| compound | symmetry | case | functional | remark | result |
|---|---|---|---|---|---|
| AuPt2Sr4(0001) slab | #166 | film 8.5 angstroms in thickness | r²SCAN+rVV10 | - | work function 2.66 eV |
| BiCdS2Cl | #12 | substitutional I impurity at the Cl site, substitution level 1/6 | LC-ωPBE | - | calculated widest gap near the Fermi level 7.231 eV; calculated gap between filled and empty levels 7.231 eV |
| Co4LaCaAs4 | #123 | - | r²SCAN | doubtful | volume 16.8 Å³ per atom |
| Y2PtCu4Ga3 | P-4m2 | Zr substituting for Y, 1 in 8 | vdW-DF2 | doubtful: it includes the strain energy of another functional's geometry | substitution energy 1.19 eV |
| CuCo5 | #31 | - | EAM (force field) | - | shear modulus (Hill average) 65.37 GPa; Young's modulus (Hill average) 174.7 GPa; Poisson's ratio (Hill average) 0.336 |
| Sn2ZnY(100) slab | #129 | film 8.6 angstroms in thickness | r²SCAN+SOC | - | density of states within about 0.2 eV of the Fermi level 0.397 states/eV per atom |
| GaSc4N5(010) slab | #71 | film 6.7 angstroms in thickness | r²SCAN | - | electron affinity 2.94 eV |
| In2AgNaTe4 | #82 | neutral Na-on-Ag antisite defect, 32 atoms per supercell, pure elements as reference | GGA-PBEsol | - | formation energy -1.16 eV |
| HgCdSSe | #156 | neutral vacancy on the Hg sublattice (next to 3 S and 1 Se), 36 atoms per supercell, pure elements as reference | HSE | doubtful: it includes the strain energy of another functional's geometry | formation energy 3.28 eV |
| Pt5Fe | #12 | substitutional Ni impurity at the Pt site (site 2 of 3), substitution level 1/40 | r²SCAN | doubtful | lattice constant a 11.99 Å; lattice constant b 2.757 Å; lattice constant c 5.538 Å; mean distance from the doped site to its 12 nearest neighbours 2.732 Å; change in volume per atom -0.524 % |
| TiPt3Te8 | P-3m1 | neutral Te vacancy (site 1 of 4), 36-atom cell | HSE06+D3(BJ) | - | density of states within about 0.4 eV of the Fermi level 0.360 states/eV per atom |
| Zn2Tl12Ba7S14 | #1 | closely spaced impurity pair | r²SCAN+rVV10 | - | interaction energy of the pair (negative for attraction) -0.632 eV |
| TaKO3(110) slab | #15 | film 7.8 angstroms in thickness | r²SCAN+D3(BJ)-ATM | doubtful: it includes the strain energy of another functional's geometry | surface energy 0.60 J/m² |
| Al2CS | I-42d | (110) surface, 7.1 Å film | GGA-PBEsol | - | surface energy 1.58 J/m² |
| MgAg2SnS4 | P-42m | Zn substituting for Ag, 1 in 8 | SevenNet-l3i5+D3(BJ) (machine-learned potential) | - | substitution energy -1.08 eV |
| Ni4Co2FeMn | #115 | substitutional Li impurity at the Mn site, substitution level 1/4 | PBEsol+DMFT | - | largest lasting moment of a d shell in the paramagnet 3.419 μB; largest instantaneous moment of a d shell 3.608 μB |